Simulation summary

r²SCAN predicts that LaBN$_2$(11$\bar{1}$) surface in P2$_1$ has an E$_{surf}$ of 1.1 J/m2.

r²SCAN predicts that MgZnO2 in Pmc21 (temperature: 300) has a r2SCAN Boltzmann-transport lattice thermal conductivity κ$_l$ along the best-conducting direction at 300 K of 38.80 W/(m K), a mean κ$_{lat}$ at 300 K with no phonon–isotope scattering (r2SCAN phonon BTE) of 35.63 W/(m K), a r2SCAN BTE 4ph share of heat-carrying phonon scattering at T = 300 K of 5.9 %, a phonon mean free path at 50% cumulative lattice thermal conductivity at 300 K (BTE, r2SCAN) of 113.3 nm, a lattice contribution to the thermal conductivity along a at 300 K (Boltzmann transport, r2SCAN functional) of 38.80 W/(m K) and a b-axis lattice thermal conductivity at 300 K from the Boltzmann transport equation with r2SCAN of 28.25 W/(m K).

r²SCAN predicts that Li$_3$Hg in Pm$\bar{3}$m has a net magnetic moment μ of 0.0 μ_B/atom.

r²SCAN predicts that 2H-NaTaS$_2$ has a r2SCAN high-frequency relative permittivity of 10.10.

r²SCAN gives Th3P4-type trititanium tetranitride(321) surface in I$\bar{4}$3d an E$_{surf}$ of 1.6 J/m2.

r²SCAN predicts that Pd2Cu3 in C2/m has an intrinsic resistivity at 300 K of 3 μΩ-cm.

r²SCAN gives Y$_3$Zn$_2$Al$_2$Ge$_4$As in R3m a heat of formation of -0.7 eV/atom.

r²SCAN predicts that SrYNiO$_4$ in I4mm has a mean atomic volume of 12 A^3/atom.

r2SCAN+rVV10 predicts that Y$_5$Ru$_2$Bi in I4/mcm has a modulus of rigidity (G) of 24 GPa and a Young modulus of 65 GPa.

HSE06 gives TlCu$_2$AsS$_4$ in Ama2 a heat of formation of -0.3 eV/atom.

r²SCAN predicts that KHgC$_4$ in P6/mmm has a modulus of rigidity (G) of 43 GPa and a Young modulus of 105 GPa.

r²SCAN gives Sc$_3$Rh$_4$In(111) surface in Im$\bar{3}$m an E$_{surf}$ of 2.0 J/m2.

HSE06 predicts that Al$_2$SbTe in P$\bar{3}$m1 has a calculated smallest direct gap of 1.22 eV.

r²SCAN gives ZnGa2ZrN4 in Pc a mean atomic volume of 12 A^3/atom.

PBEsol gives AlSiCN in P3m1 a bulk modulus B$_0$ of 209 GPa.

PBEsol predicts that HfTaN in P3m1 has a modulus of rigidity (G) of 130 GPa and a Young modulus of 332 GPa.